Simulation summary

Calculations on La/Ta co-substituted ZrO$_{2}$ (monoclinic, P21/c) with cation fractions of 6.25% and 6.25%, respectively (Zr$_{28}$La$_{2}$Ta$_{2}$O$_{64}$ SQS supercell, one configuration, matched to the polar phase's (001) plane at 0% biaxial strain, own lowest-energy orientation) with DFT-PBEsol (remark: not checked against measurements) yield an energy relative to the polar orthorhombic Pca2_1 film of -29.3 meV per formula unit. With rev-vdW-DF2//r2SCAN+rVV10, we obtain for the reaction BCl* → B* + Cl* (decomposition of an adsorbed fragment; the group's Cl moves to a surface Ge atom that is bonded to its site) bridging neighbouring atoms of two dimers in one row (Ge and Ge) on Ge(001)-(2×1) with no spectator adsorbates around the reaction site (in-plane supercell area 2.56 nm²) (remark: r2SCAN+rVV10 missed its lab check on barriers; the reference surface relaxed to a lower form; the surface rearranged as it relaxed) an energy barrier of 1.40 eV and an activation energy of the reverse reaction of 0.79 eV. With r2SCAN with HSE06 band edges, we obtain for Mo at the Mg position in ordered Mg$_{0.25}$Zn$_{0.75}$Se (P$\bar{4}$3m) (ordered alloy) a maximum stable charge state of 2 e. With rev-vdW-DF2, we obtain for CHC* dissociation to C2* + H* over Si-precovered, Si-terminated NbSi$_{2}$(10$\bar{1}$2) (11.7 adatoms/nm²) (slab cell with a surface area of 1.53 nm²) (remark: this method missed its lab check on clean surfaces' barriers; the layer has a lower arrangement that the search missed; the barrier may be too high, as the path starts above the reactants' lowest state; the surface itself rearranges; a lower path, on which other bonds change too, may exist) a transition-state destabilization relative to the clean surface, both energies referenced to the gas (positive = less stable) of 1.22 eV. With r2SCAN+rVV10, we obtain for the reaction Ti(NMe2)2* + 2 F* → Ti vacancy + TiF2(NMe2)2(g) at a top Ti atom (originally bonded to 4 O and 2 F) on anatase TiO$_{2}$(101) covered with 10.3 F per nm² (1.16 nm² slab cell) (remark: not checked against measurements; a state may be metastable) a desorption energy of the volatile etch product of 3.91 eV. With r2SCAN ΔSCF on r2SCAN+rVV10 geometries, we obtain for a surface Ru atom (bonded to O and 9 Ru, and to Mo of the adsorbate; 1.1 Å below the adsorbate-free surface's top heavy atom) beside intact adsorbed Mo(C6H6)2 on Ru(0001)-(2×2) with 0.25 ML of O in hcp sites (surface concentration Γ = 0.99 nm⁻²) (remark: its lab check passed, but had no case like this; partly dissociated, with a bond stretched by over 18%; at best metastable, as a reacted form is lower; a bond of the surface opens) a Ru 3d5/2 core-level binding energy relative to E$_{F}$ (calibrated against one experimental peak) of 280.00 eV, a Ru 3d5/2 relative binding energy (substrate line set to zero) of 0.00 eV, a Ru 3d5/2 XPS shift due to initial-state effects, measured from the substrate's own peak of 0.07 eV and a final-state contribution to the Ru 3d5/2 core-level shift relative to the substrate peak of -0.07 eV. With B3LYP-D4/C-PCM, we obtain for the second intermediate in the aqueous cleavage of the Si-O bond of SiF-O at a corner of the cage Si4O6, whose other corners bear H (a cluster model of SiO2) by water (helped by H3PO4) (3 further explicit waters, etchant at 1 mol/L, associative path; at this point: adduct) a Si–O distance to the leaving group of 1.838 angstrom. Calculations on an O atom (bonded to 3 Al at 1.84 to 2.27 Å and 1 Pt at 2.12 Å; 2.5 Å into the amorphous Al2O3 from the electrode's outer plane) in a stack of amorphous Al$_{2}$O$_{3}$ sandwiched between two Pt(111) electrodes with LAK ΔSCF on r2SCAN geometries (remark: atoms' shifts narrowly missed their lab check; one small model of the interface; the shift's zero is unsure by a few tenths of an eV) yield an O 1s core-level shift with respect to the mean binding energy in a-Al$_{2}$O$_{3}$ 3–5.5 Å from the metal of -1.14 eV. With ωB97M-V/C-PCM//B3LYP-D4, we obtain for the aqueous oxidation of the Ge-H bond of GeH$_{2}$(GeH$_{3}$)-H (a germanium cluster model) by H$_{2}$O$_{2}$ with HCl (3 additional explicit water molecules, 1 M preassociated etchant, single-step oxidation) (remark: this method missed its lab check; B3LYP-D4 and ωB97M-V disagree, so the saddle may be misplaced; probably too high, as this functional overestimates saddles with a long O-O bond; ωB97M-V's barriers for Ge and SiGe are far above those from measured etch rates) a free energy of activation ΔG$_{act}$ (25 °C, max. rise from reactants or any prior minimum) of 136.5 kJ mol⁻¹ and a log10(k$_{Eyring}$/s⁻¹) per bond at 25 °C with 1 mol/L pre-associated etchant of -11.1. Calculations on a complex of Zn at the Al position and a missing Al atom in alpha-aluminum(III) oxide (charge -1, spin 3/2, about C1 symmetry, nucleus: O with 2 Al at 1.85 to 1.91 Å and 1 Zn at 2.14 Å, 3.12 Å from the atom with the most spin) with hybrid DFT (HSE06) (remark: the ground state is unsure) yield a p-orbital spin population in the atom's PAW sphere of 0.625 electrons. Calculations on the recoil ejection of SiBr from the surface of initially bare Si(100), with buckled dimers (p(2×2)), then modified (added Br: 1.7 per nm²) (kick along the outward normal to the group SiBr as a whole, which has 3 Si-Si bonds to the surface and whose Si lies 2.08 Å below the highest atom, 1.18 nm² cell at 0 K, one trajectory after a recoil of 16.93 eV) with r2SCAN molecular dynamics yield a ΔE$_{pot}$ at 77.82 fs of 8.02 eV, a ΔE$_{pot}$ at 91.34 fs of 8.48 eV and a ΔE$_{pot}$ at 104.44 fs of 8.45 eV. Calculations on the H interstitial near the amorphous HfO$_{2}$/monolayer WS$_{2}$ interface (6.0 Å deep in the amorphous HfO$_{2}$ measured from interface #1, number of bonds: 1 to O for charge +1 e, 2 to Hf for charge -1 e) with HSE06+D3(BJ) (remark: one site in one model; this method missed its lab check) yield an a$_{iso}$ (1H, atom with the most spin, q = 0) of 984.8 MHz.